Computed values

| crystal | symmetry | system | theory | remark | result |
|---|---|---|---|---|---|
| SnCd₄SiO₈ | F-43m | - | DFT-PBE | - | bulk modulus 131 GPa |
| NiFe₂ | P-3m1 | (10-10)-plane biaxial strain: +1.5%, cell clamped out of plane | DFT-PBE | - | net moment 1.91 μB per atom |
| TaCrN₂ | P4/mmm | - | DFT-PBE | doubtful | mean Fermi velocity 5.982 10⁵ m/s |
| Mn2PtPd5 | P4/mmm | -0.8% biaxial strain in the (110) plane | DFT-PBEsol | - | density of states within about 0.2 eV of the Fermi level 1.067 states/eV per atom; spin polarisation near the Fermi level 10.45 %; largest spin moment on one atom 3.794 μB; energy relative to the unstrained cell 1.947 meV/atom; mean in-plane stress, positive in tension -2.681 GPa |
| SnSi₄C₅ | I-4m2 | - | PBEsol+D3 | - | mean electron mass 0.29 electron masses |
| CaF2-type CoSi₂ | - | -1.5% (001) biaxial strain | AM05 | - | density of states within about 0.2 eV of the Fermi level 0.336 states/eV per atom; mean Fermi velocity 7.551 10⁵ m/s; energy relative to the unstrained cell 4.289 meV/atom; mean in-plane stress, positive in tension -3.639 GPa |
| rock-salt LaS | - | - | PBE+SOC | - | density of states within about 0.2 eV of the Fermi level 0.550 states/eV per atom; mean Fermi velocity 7.194 10⁵ m/s |
| Sc3Zn | Pm-3m | - | PET-OMat-S (machine-learned potential) | without LO-TO splitting | top optical phonon 246 cm⁻¹ |